crystal, space group, case, theory, remark, result
ordered In0.25Al0.75As, P-43m, "chromium replacing indium, chemically ordered alloy", r2SCAN with HSE06 band edges, less sure for a partly filled d or f shell; a charge may not be stable; this method missed its lab check, (-2/-1) level relative to the valence band maximum 1.90 eV; (-2/-1) level's depth below the conduction band minimum 0.25 eV
AlPt, P2_13, "freestanding 0.73-nm-thick (100)-oriented thin film, 6-layer slab, both surfaces Al/Pt-terminated, cut 0.92 Å above the underlying Al/Pt layer, 4.2 N atoms/nm² ordered on the upper surface only, T = 300 K, transport along the lower-conductance in-plane <100> direction, atomic-sphere projection", r2SCAN meta-GGA, the adsorbed layer is unstable against desorbing as molecules, "fraction of the ballistic conductance carried by the adsorbed N atoms 6.1 %; layer-resolved ballistic conductance fraction (layer 1 from the top, mixed Al–Pt plane) 15.3 %; layer-resolved ballistic conductance fraction (layer 2 from the top, mixed Al–Pt plane) 15.1 %; layer-resolved ballistic conductance fraction (layer 3 from the top, mixed Al–Pt plane) 14.6 %; layer-resolved ballistic conductance fraction (layer 4 from the top, mixed Al–Pt plane) 14.5 %; layer-resolved ballistic conductance fraction (layer 5 from the top, mixed Al–Pt plane) 15.9 %"
the reaction Al(acac)(CH3)2* → Al(acac)(CH3)* + CH3* on Rh(100), -, acac: acetylacetonate, harmonic transition-state theory on optB88-vdW//rev-vdW-DF2, the same calculation in rev-vdW-DF2 missed its lab check on barriers, "log10 k_f(200 °C) in s⁻¹ 9.9; log10 k_f(300 °C) in s⁻¹ 10.3; log10 k_f(400 °C) in s⁻¹ 10.6; 300 °C reverse rate constant per site at unit coverages, log10(k/s⁻¹) 5.2; log10 γ at 300 °C, γ = reaction probability per gas-surface collision 0.0"
CoSi, P2_13, "randomly distributed N interstitials, 6.2 for every 100 sites of the host lattice, starting from ferromagnetic order, stationary atoms, mean over transport directions, conductivities of both spins summed", r2SCAN + Kubo-Greenwood on PBEsol geometries, "not checked against measurements; spin mixing could raise it; unreliable and perhaps mostly an artifact, as the method gives even the perfect crystal a sizable resistivity; the host has few or slow carriers, so it may be off severalfold; some moments ended antiparallel, which may not be the lowest order; this functional tends to overestimate metals' moments", electrical resistivity in the T → 0 limit 461 uOhm cm; ratio of residual resistivity ρ_0 to defect content 74 μΩ cm per % of sites
"fluorinated α-Al2O3(0001), θ(F) = 10.2 nm⁻²", -, "ligand transfer F* + SiCl4 → Cl* + SiFCl3, which hands Cl to a top Al atom (originally bonded to 2 O and 2 F; already with 1 Cl in place of as many F), A = 1.37 nm² per surface cell", RPBE//r2SCAN+rVV10, not checked against measurements; the starting surface has a lower form, "adsorption energy of the unreacted molecule (negative = exothermic) 0.43 eV; reaction energy before product desorption, relative to the separated reactants 1.49 eV; ΔE_r between separated reactants and separated products, surface in its lowest-lying structure found 0.98 eV"
homogeneous gas reaction MoCl4 + GeH3 → MoCl3 + GeH3Cl (abstraction route), -, -, transition-state theory with Eckart tunneling on PW6B95-D3(BJ)//ωB97X-D3(BJ), "not checked against measurements; overstated, as the saddle lies below the reactants", log10(k_∞/cm³ molecule⁻¹ s⁻¹) at 100 °C -10.4; log10(k_∞/cm³ molecule⁻¹ s⁻¹) at 200 °C -11.1; log10(k_∞/cm³ molecule⁻¹ s⁻¹) at 300 °C -11.5; log10(k_∞/cm³ molecule⁻¹ s⁻¹) at 400 °C -11.8
"SiH3(NiPr2) adsorbed on Si0.5Ge0.5(100)-(2×1), with one Cl on each dimer atom", -, "coverage 0.82 per nm², intact", r2SCAN+rVV10, "one random arrangement of the alloy; at best metastable, as a reacted form is lower in r2SCAN+rVV10", minimum nonbonded Si(ads)···Cl(surf) distance 3.60 angstrom
amorphous Ga-Zn oxide (Ga:Zn = 5:1), -, "O atom (bonded to 2 Ga and 1 Zn at 1.82 to 1.98 Å), defect-free, quenched sample 7", HSE06 on r2SCAN geometries, such values missed their lab check; a learned potential made the glass, C_Q (e²qQ/h) of ¹⁷O 5.73 MHz
a-InGaZnO4 (6.9 OH/nm²), -, "surface Zn atom (bonded to 4 O; 2.6 Å below the adsorbate-free surface's top heavy atom) beside reacted Zr(NEtMe)4 (turned into C12H33N4Zr (with H from the slab, on Ga and O)), at a coverage of 0.43/nm²", r2SCAN ΔSCF on r2SCAN+rVV10 geometries, "its lab check passed, but had no case like this; one small patch, and a learned potential made the glass; the surface is metastable, as it has a lower form; other products may be lower", Zn 2p3/2 core-level shift with respect to the substrate line 0.25 eV; Zn 2p3/2 BE shift from the substrate line (initial-state part only) 0.05 eV; final-state relaxation term in BE(Zn 2p3/2) − BE(substrate Zn 2p3/2) 0.20 eV
the reaction AlH(N(CH3)3)* → AlH* + N(CH3)3* on Al-terminated NiAl(100), -, -, r2SCAN+rVV10//rev-vdW-DF2, this method puts whole depositions too far uphill, reaction energy with each species adsorbed separately 0.05 eV
a-In–Ga–Zn–O with cation ratio In:Ga:Zn = 1:1:2, -, "Zn atom (bonded to 4 O at 1.92 to 2.10 Å), no defects, quench #7", HSE06 on r2SCAN geometries, such values missed their lab check; a learned potential made the glass, C_Q (e²qQ/h) of ⁶⁷Zn 19.7 MHz
fully passivated Si(100)-2×1 with one OH on each dimer atom along one side of the row and one H on each along the other, -, "band of the bend of OH bonded to Si (the higher in wavenumber of 2 such; one mode per cell) at the reacting site before the step O-H* + O-MoO2Cl* → (O)2MoO2* + HCl (earlier: MoO2Cl2 binds at O-H and loses Cl as HCl), A_cell = 1.2 nm²", rev-vdW-DF2, not checked against measurements, per-cell infrared absorption intensity for light polarized normal to the surface 0.0 km/mol
ordered Ga0.5Al0.5Sb, P-4m2, "nickel interstitial, alloy with ordered site occupancies, growth conditions best suited to forming the defect, μ_Ni − μ_Ni(elemental) = -0.86 eV", r2SCAN+rVV10 with HSE06 band edges, a lower state may be missing; not checked against measurements, defect formation energy of the +2 charge state for E_F at the valence band edge 2.38 eV; defect formation energy of the +1 charge state for E_F at the valence band edge 2.00 eV; defect formation energy of the 0 charge state for E_F at the valence band edge 2.15 eV; defect formation energy of the -1 charge state for E_F at the valence band edge 3.69 eV; defect formation energy of the -2 charge state for E_F at the valence band edge 4.82 eV; E_form (E_F at midgap) 2.15 eV
O_i near the m-HfO2(001)/a-SiO2 interface, -, "amorphous SiO2 layer, 5.5 Å away from interface 1, bonded to 1 oxygen when the charge is +2 and to 2 silicon when it is -2", HSE06 hybrid DFT, one site in one model; its depth differs with its charge, "total spin magnetic moment (q = -2) 0.00 μ_B; minimum bond length at the O atom (O–Si bond), charge state -2 1.618 angstrom; IAO charge on the oxygen atom (q = -2) -0.93 e"
wurtzite polymorph of GaN with P substituting for 2.08 of every 100 anions, -, "fully relaxed Ga48PN47 supercell, single-domain", r2SCAN+rVV10, -, "clamped-ion piezoelectric constant e33 -0.87 C/m2; e33, ionic part 1.62 C/m2; clamped-ion elastic constant C33 457 GPa"
amorphous In-Ga-Zn oxide (In:Ga:Zn = 3:2:1), -, "O atom (neighbours Ga at 1.86 Å (which has 5 O), Ga at 1.90 Å (5 O), In at 2.27 Å (6 O)), defect-free, quenched sample 8", LAK ΔSCF on r2SCAN geometries, not checked against measurements; a learned potential made the glass, O 1s core-level shift (CLS) from the mean O binding energy in the pristine film -0.50 eV
"Cl-covered monoclinic HfO2(-111), 9.2 Cl atoms/nm²", -, "ligand transfer Cl* + H(Me2amd) → Me2amd* + HCl (Me2amd = N,N'-dimethylacetamidinate), which hands Me2amd to a top Hf atom (originally bonded to 4 O and 3 Cl), A = 1.31 nm² per surface cell", RPBE//r2SCAN+rVV10, not checked against measurements; includes the strain of a crowded layer, "adsorption energy of the unreacted molecule (negative = exothermic) 0.34 eV; ΔE_r between separated reactants and separated products, surface in its lowest-lying structure found 2.12 eV"
otherwise clean AlAs(110) surface, -, "reaction Ga(C2H5)2* → GaC2H5* + H* + C2H4(g) (β-hydride elimination; the group's β H atom goes to a surface Al atom that is three or more bonds from its site) at two bonded surface atoms (Al-H and As-Ga(C2H5)2), lateral cell area of 1.36 nm²", transition-state theory on HSE06-D3(BJ)//r2SCAN+rVV10, not checked against measurements; the products lie above the transition state, log10 k (k in s⁻¹) at 400 °C 2.9; log10 k (k in s⁻¹) at 550 °C 4.7; log10 k (k in s⁻¹) at 700 °C 5.9
Sn diffusion along the coincidence interface of Ir(111) with Ti-terminated TiN(111), -, "matched at 16:13 surface cells, rotated by 13.9°, TiN strained by 0.8% and 0.8%", DFT (PBEsol), "the same calculation in r2SCAN missed its lab check; an idealized interface; metastable, as the host can rebuild around the defect", "activation enthalpy of diffusion in the [-101] direction, including any defect formation enthalpy 3.77 eV; activation enthalpy of diffusion in the [1-21] direction, including any defect formation enthalpy 3.77 eV; activation energy in the easiest direction minus the bulk value -0.44 eV; activation enthalpy of s·δ·D_gb relative to volume diffusion, lowest-energy direction -0.82 eV"
Ti at the Σ19 (331)[1-10] symmetric tilt grain boundary in fcc Cu, -, areal solute density 0.9 atoms/nm², RPBE, the same calculation in r2SCAN missed its lab check, "segregation energy at the most stable site, relative to the most stable site in bulk Cu (negative = bound) -0.29 eV"
ZrB2, P6/mmm, interstitial rhenium diffusion, PBEsol on r2SCAN geometries, not checked against measurements; may not be converged with the cell's size, "formation energy of the highest transition state for Re migration, referenced to bulk Re 13.86 eV"
nitrogen on the oxygen site with added hydrogen near the interface of a-Al2O3 on a-InGaZnO4, -, "0.2 Å deep in a-InGaZnO4, measured from interface 1", r2SCAN meta-GGA, one site in one model; the passivant doesn't stay bonded at the defect; its depth differs with its charge; this method missed its lab check, "O-H bond length, charge state +6 1.008 angstrom; harmonic ν(O-H) at charge state +6 2890 cm-1; anharmonically corrected O-H stretching frequency, q = +6 2450 cm-1; harmonic O-D stretching-mode wavenumber in the +6 charge state 2104 cm-1; O-D local vibrational mode (LVM) frequency with anharmonic correction, charge state +6 1876 cm-1"
CdI2-type PbCl2 bilayer with antiparallel AbC AcB stacking, -, "stacking sequence read from the bottom up, capital letters denote anions", DFT-LDA, not checked against measurements, VBM relative to the vacuum level above -7.309 eV; CBM energy referenced to the top-surface vacuum level -4.635 eV
ZrSi2, Cmcm, "C49 structure, axes c < a < b, in tension along [001], other stresses relaxed", r2SCAN meta-GGA, -, "minimum phonon frequency over q-points commensurate with a small supercell at a tensile strain of 5% (excluding acoustic modes at Γ, imaginary given as negative) 3.56 THz; minimum phonon frequency over q-points commensurate with a small supercell at a tensile strain of 7.5% (excluding acoustic modes at Γ, imaginary given as negative) 2.20 THz"
TaC, Fm-3m, "Ir migration by the vacancy mechanism, on C's site, paired with a vacancy of C", r2SCAN meta-GGA, not checked against measurements; activation energies built on it missed their lab check, "activation energy for migration in three dimensions 3.08 eV; highest saddle-point energy for solute jumps, relative to the most stable solute–vacancy pair 2.08 eV"
Ga2O3 (amorphous), -, "O atom (neighbours Ga at 1.81 Å (which has 4 O), Ga at 1.89 Å (5 O), Ga at 1.94 Å (5 O)), defect-free, melt-quenched sample 5, broadened by 1 eV, energy scale aligned to the experimental peak of ZnO", LAK with a full core hole on r2SCAN geometries, such values missed their lab check; a learned potential made the glass, "O K-edge onset energy (σ = 0.25 Mb) 532.18 eV; O K-edge absorption centroid position in the 528–548 eV window 539.20 eV; X-ray absorption peak energy E_p (O K edge, 1st of 4 peaks) 534.2 eV; absorption peak position E_peak at the O K edge (peak 2 of 4) 537.3 eV; O K-edge absorption peak energy (3rd of 4 peaks) 540.7 eV; position of the 4th of 4 absorption peaks at the O K edge 546.9 eV"
complex of RhClF5 with SiCl3F formed when RhF6 and SiCl4 exchange ligands in the gas phase, -, quartet state, ωB97M-V//ωB97X-D3(BJ), not checked against measurements, "H_rel (298 K, separated reactants as zero) -150.2 kJ mol⁻¹"
Al on Ga's site with added F near the interface of amorphous HfO2 on amorphous InGaZnO4, -, 1.0 Å into the amorphous InGaZnO4 from interface 1, HSE06 hybrid DFT, one site in one model; a metastable level; the glass itself may hold the carrier; the passivant doesn't stay bonded at the defect; includes a wider rearrangement of the stack; involves a charge at which the stack's own anions bond to each other; this method missed its lab check, "E(+1/0) − E_V, with E_V of amorphous InGaZnO4 2.41 eV"
BN, F-43m, "Be on B's site next to interstitial H, charge -1, spin 1/2, about C3v symmetry, nucleus: N with 4 B at 1.55 to 1.57 Å, 3.19 Å from the atom with the most spin, mean of 3 alike", r2SCAN on HSE06 geometries, this charge is never the stable one; in a test radical the isotropic part was over 25% off the all-electron value, isotropic ¹⁴N hfcc 7.23 MHz; ¹⁴N anisotropic hyperfine constant b (A∥ = a + 2b) 0.47 MHz
MoO2Br2 adsorbed on Si-terminated tetragonal MoSi2(112) precovered with 4.0 N(CH3)2 per nm², -, 1.24 nm² cell, rev-vdW-DF2, the surface itself rearranges, shortest Mo–Si bond length between adsorbate and surface 2.54 angstrom; shortest adsorbate-surface Mo-Mo bond length 3.05 angstrom; shortest Br–Si bond length between adsorbate and surface 2.38 angstrom; shortest O–Si bond length between adsorbate and surface 1.74 angstrom; shortest O–Mo bond length between adsorbate and surface 2.08 angstrom; longest intra-adsorbate Mo-Br bond length 2.75 angstrom
Pt(111)-(2×2) with 0.25 ML of O in fcc sites, -, "C atom (in C10H9Ru; bonded to 2 C and Ru, and to Pt of the surface) of the adsorbed product of the step RuCp2 → C10H9Ru* + H* (RuCp2 dissociates at a C-H bond of a ring), at a coverage of 0.94/nm²", r2SCAN+rVV10, the program warned about the relaxation's electronic state; the product may have lower forms, carbon–carbon bond length 1.44 angstrom; bond length d(C-Ru) 2.33 angstrom; interatomic distance of the C-Pt bond (adsorbate to substrate) 1.95 angstrom; vertical position with respect to the top non-H surface atom prior to adsorption 0.9 angstrom
the third transition state in the aqueous cleavage of the Si-N bond of Si(CH3)2(NH2)-NHSiH3 (a cluster model of SiCN) by H3PO4 with H3O⁺, -, "3 further explicit waters, etchant at 1 mol/L, its parts already together, associative path; at this point: Si-N breaks", B3LYP-D4/C-PCM, -, Si–N(leaving group) distance 2.829 angstrom; magnitude of the imaginary frequency ν‡ 45 cm-1